Calculated properties

GaAsAl4N2P4 (Cm)
functional: DFT-PBEsol
average volume per atom: 17.2 Å^3/atom

Ga5AlAs4Sb2 (P3m1)
functional: N12
average volume per atom: 24.5 Å^3/atom